Computed values

Task: estimate the r2SCAN result for Cl at the Σ19 (116)[1-10] symmetric tilt grain boundary in bcc Mo (one solute atom per 0.61 nm²) (remark: not checked against measurements).
Answer: free-surface segregation energy from a substitutional site in bulk Mo (negative if bound) (solute left where the cleavage finds it) -6.51 eV